compound, space group, theory, remark, ΔEf [eV atom⁻¹]
NbIrSn, F-43m, WC, -, -0.55
BSiSbN4, R3, DFT-HSE06, doubtful, -0.34
Zn2PAt, I-42d, LAK, doubtful: it includes the strain energy of another functional's geometry, -0.55
LaInTe, #129, r²SCAN+SOC, doubtful: it includes the strain energy of another functional's geometry, -1.16
BaCaCuIn, #160, DFT-HSE06, -, -0.22
fluorite-type PtSn2, -, DFT-PBEsol, -, -0.48
Pt4Ag, #87, DFT-r2SCAN, -, 0.02
ordered Ba0.5Ca0.5HN, #109, TPSS, -, -0.62